Simulation summary

gas-phase reaction SbH2(OiPr) → SbH2(OH) + propene
functional: CCSD(T)//PBE0-D3(BJ)
remark: not checked against measurements
ΔH‡ (298 K), one step: 251.4 kJ mol⁻¹

monoclinic HfO2 (space group #14), Sn_i, at the global minimum of its migration energy profile
functional: DFT-PBEsol
remark: a rival form or path lies close; not checked against measurements
relaxation volume ΔV_rel of the +4 charge state, Fermi energy at the valence band edge: 13.5 Å^3
relaxation volume of the defect with charge +4, electron chemical potential at the CBM: 19.5 Å^3

Al dangling bond bonded to three N, close to the interface of Si3N4 on polar Al0.25Ga0.75N faces, 0.7 Å into the Al0.25Ga0.75N from interface 1, the metal face, (0001), of Al0.25Ga0.75N against Si3N4, total charge 0, reaction: Al• + H2 → Al-H + H
functional: r²SCAN + transition-state theory with a kT/h prefactor
remark: one path at one site in one model; the H2 is bound to the site; the released atom ends up bonded, not free; not checked against measurements
log10 kf (kf in s⁻¹, ZPE-corrected) at 125 °C: 7.1
log10 kf (kf in s⁻¹, ZPE-corrected) at 400 °C: 9.7
common logarithm of the zero-point-corrected back-reaction rate in s⁻¹ at 125 °C: 0.0
common logarithm of the zero-point-corrected back-reaction rate in s⁻¹ at 400 °C: 5.5

Mo(CO)6 on the (110) surface of molybdenum precovered with 4.6 oxygen atoms per nm², slab area 1.75 × 10⁻¹⁴ cm² per cell
functional: optB88-vdW//rev-vdW-DF2
remark: the same calculation in rev-vdW-DF2 missed its lab check on clean surfaces
adsorption energy (negative values indicate binding): -3.93 eV
change in adsorbate binding energy from the clean surface (positive = weakened, negative = strengthened): 0.47 eV

the aqueous equilibrium [La(H2O)9]³⁺ + C4H4O6²⁻ ⇌ [La(C4H4O6)(H2O)7]⁺ + 2 H2O, ligand, in any protonation state: L-tartrate
functional: LC-ωPBE-D3(BJ)/SMD//B3LYP-D4 with no outer waters
remark: the same calculation in ωB97M-V/SMD missed its lab check; the method's mean absolute error on like measurements is 8.8 log units
decadic logarithm of the complexation constant at 25 °C: 7.8

low-density a-InGaZnO4 (ρ = 5.53 g/cm³), O atom (bonded to 1 In and 3 Ga at 1.88 to 2.62 Å), quenched, defect-free, sample ID 7
functional: DFT-r2SCAN
remark: such values missed their lab check; a learned potential made the glass; the sign means little, as η is near 1
C_Q(¹⁷O): -3.64 MHz
electric-field-gradient (EFG) asymmetry η: 0.95

β-Si3N4 (space group #176), Si_N, charge +1, on the N site with 3 Si at 1.73 Å, atom: Si with 1 N at 1.94 Å and 3 Si at 2.18 Å, part of the defect
functional: PBEsol ΔSCF on r²SCAN geometries
remark: such values missed their lab check; the frozen core may make Si's shifts 10 to 20% too large
Si 2p core-level shift relative to the perfect crystal: -2.19 eV

glassy Si2N2O, one H2O molecule, min.-energy site, 1 cell, d(center–nearest atom) = 2.35 Å in pristine glass, min. contact d(H···O) = 1.79 Å
functional: r²SCAN on r²SCAN+rVV10 geometries
remark: not checked against measurements; a learned potential made the glass; for the intact gas, which may also react with the glass
solution energy (relative to the free gas, negative if bound): -0.18 eV